cubic Y$_2$O$_3$, Mn substitutional on Y, charge +1, spin 3/2, on the Y site with 6 O at a mean 2.28 Å, about S6 symmetry, nucleus: O with 1 Mn at 2.00 Å and 3 Y at 2.34 to 2.36 Å, 2.0 Å from the atom with the most spin, mean of 6 alike / HSE06 / principal component of A(¹⁷O) with the smallest absolute value -3.30 MHz / ¹⁷O A-tensor eigenvalue of intermediate magnitude -3.71 MHz / ¹⁷O principal hyperfine coupling constant (largest in magnitude) 9.68 MHz / core spin-polarisation contribution to A$_{iso}$(¹⁷O) -1.80 MHz
In diffusion along the Σ7 (21-30)[0001] symmetric tilt grain boundary in hcp Ru / r²SCAN (remark: this method missed its lab check; may depend on the cell's width) / migration energy of the In–vacancy pair on Ru sites along [4$\bar{5}$10] 3.59 eV / E$_m$^[4$\bar{5}$10] (In interstitial/interstitialcy) 4.10 eV